Q: What does scalar-relativistic r²SCAN give for an isolated neutral Mo–Ta atom pair (lowest state identified, negative values mean the tantalum end is negative)?
A: The dipole moment (1.4 Å apart) is -1.33 D, the dipole moment (1.5 Å apart) is -1.55 D, the dipole moment (1.6 Å apart) is -1.60 D, the dipole moment (1.8 Å apart) is -1.56 D and the dipole moment (2 Å apart) is -1.06 D.

Task: estimate the DFT (r2SCAN) result for a carbon-for-aluminum substitution (CAl) in wurtzite aluminum nitride (ground-state configuration in each charge state) (remark: not checked against measurements).
Answer: lowest principal value of the elastic dipole (positive if it expands the crystal) (charge 0) -13.6 eV, middle principal value of the elastic dipole (positive if it expands the crystal) (charge 0) -12.9 eV and highest principal value of the elastic dipole (positive if it expands the crystal) (charge 0) 2.9 eV

Task: estimate the rev-vdW-DF2 result for the reaction of adsorbed TiBr₄ with adsorbed AlH₂ to give adsorbed AlH₂Br and adsorbed TiBr₃ on Al-terminated γ-TiAl(110) (remark: this method missed its lab check).
Answer: activation barrier from the separately adsorbed reactants 0.27 eV

Task: estimate the ωB97M-V//ωB97X-D3(BJ) result for gaseous OtBu⁻ (anion of: tert-butoxyl radical).
Answer: ground-state spin multiplicity 1